Computed values

| crystal | case | method | remark | core-level C 1s binding-energy shift (relative to C bonded to O and 2 C in gaseous Hhfac, 1.23, 1.43 and 1.54 Å from its heavy neighbours) [eV] |
|---|---|---|---|---|
| amorphous SiO2 with 4.1 Si-CH3 per nm² | C atom (in C5H2F6O2; bonded to O and 2 C, and to C of the surface) of reacted hexafluoroacetylacetone (enol) (turned into C6H5F6O2 (with CH3 from the slab, on Si)), coverage 0.69 per nm² | PBEsol ΔSCF on r2SCAN+rVV10 geometries | not checked against measurements; one small patch, and a learned potential made the glass; other products may be lower | -1.49 |